Task: estimate the HSE result for a vanadium substitutional on Ge in tetragonal GeSi<sub>3</sub> (space group P-4m2) (chemically ordered alloy) (remark: less sure for a partly filled d or f shell; this method missed its lab check).
Answer: transition level above valence band (0/-1) 0.10 eV and transition level below conduction band (0/-1) 0.83 eV

Q: What does ωB97X-D3(BJ) give for gaseous SiCl3I (name: trichloroiodosilane)?
A: The Si-Cl distance (center to ligand) is 2.023 Å, the Si-I distance is 2.387 Å, the Cl-Si-Cl angle is 109 degrees and the Cl-Si-I angle is 110 degrees.

Task: estimate the transition-state theory on r2SCAN+rVV10 (no better than guessing on published processes) result for the initial uptake of MoO2Cl2 after the inhibitor butanethiol (100 Pa; a layer with a one-molecule gap in each cell wherever it stays) on clean Cu(111) vs. amorphous HfO<sub>2</sub> with 6.7 OH/nm² (precursor partial pressure 10 Pa) (remark: this method missed its lab check on sticking probabilities; first steps on ideal surfaces, not a film's selectivity; one patch of a glass that a learned potential made; the limits are for a further step that takes 1 s or no time; this approach missed its lab check on selectivity).
Answer: lower limit of log10 of the uptake rate on Cu(111) over that on HfO2 (250 °C) -5.8 and upper limit of log10 of the uptake rate on Cu(111) over that on HfO2 (250 °C) 0.0

Q: What does optB88-vdW//rev-vdW-DF2 give for the SiClF<sub>2</sub>* → SiF<sub>2</sub>* + Cl* step on ruthenium/silicon-terminated CsCl-type RuSi(110) (remark: not checked against measurements)?
A: The reaction energy (each species adsorbed separately) is 0.54 eV.